tetragonal Al₃Fe₄ (I4/mmm) was studied in r2SCAN meta-GGA, where its orbital-resolved DOS at EF for Fe 3d (eV⁻¹ per Fe atom) equals 0.38 and its orbital-resolved DOS at EF for Al 3p (eV⁻¹ per Al atom) equals 0.15.